Simulation summary

PbRb₃Cl₅ (Pnma); r²SCAN and r²SCAN+rVV10; high-frequency dielectric constant ε_∞ 2.90; vibrational part of the static dielectric constant 5.50; index of refraction (n) 1.70; double refraction 0.007; sub-gap reflectivity R 0.067; electronic polarizability α_e 25.6 Å³ per formula unit